Calculated properties

film of NaBr (100) on ZnSnSb2 (100) by r²SCAN+rVV10 => W_sep 0.115 J/m^2, shortest nearest-neighbour distance across the interface 3.37 angstrom, dipole potential step across the interface 0.0288 eV
film of PrHg (100) on Cu (100), fit 3 by r²SCAN+rVV10 => W_sep 2.57 J/m^2, shortest nearest-neighbour distance across the interface 2.70 angstrom, contact potential difference V_CPD -1.26 eV
film of δ-NbN (100) on Ge2Sb2Te5 (0001) by r²SCAN+rVV10 (remark: this method failed a lab check: work of separation) => W_sep 0.714 J/m^2
La(111) on Ta2C(01−12) (anti-CdI2 structure) by r²SCAN+rVV10 => W_sep 3.00 J/m^2, work of adhesion (capped at twice the metal surface energy) 1.70 J/m^2, equilibrium contact angle 0 deg, equilibrium interfacial distance d0 2.18 angstrom
film of ferroelectric orthorhombic ZrO2 (110) on InP (110) by r²SCAN+rVV10 => W_sep 0.791 J/m^2, shortest nearest-neighbour distance across the interface 2.10 angstrom, dipole potential step across the interface -1.50 eV
I4/mmm Cs2HgO2(001) on P42/mnm SnO2(100) by r²SCAN+rVV10 => W_sep 0.389 J/m^2, shortest nearest-neighbour distance across the interface 3.18 angstrom, dipole potential step across the interface -2.97 eV
film of La2Zr2O7 (110) on rhombohedral LaAlO3 (10-14) by r²SCAN+rVV10 => W_sep 1.02 J/m^2, shortest nearest-neighbour distance across the interface 2.06 angstrom, dipole potential step across the interface -0.723 eV
F-43m CuBr(110) on F-43m InP(110) by r²SCAN+rVV10 => W_sep 1.00 J/m^2, shortest nearest-neighbour distance across the interface 2.18 angstrom, dipole potential step across the interface 0.105 eV